1. Cs2RbPF6 (Fm-3m), on the lattice of Cs2RbAsF6: r²SCAN (remark: without LO-TO splitting) top zone-centre optical mode 459 cm^-1
2. AgSn2 (Fm-3m): PBEsol+D3(BJ) lowest q = 0 optical phonon frequency ν_opt (minus sign if imaginary) 108.7 cm^-1